compound  functional  remark  transition-state energy relative to the gas-phase reactant [eV]
the reaction Al(CH3)3* → Al(CH3)2* + CH3* on Pt(111)  rev-vdW-DF2  this method missed its lab check; a reactant or product has no intact minimum; further bonds break past the saddle  -2.68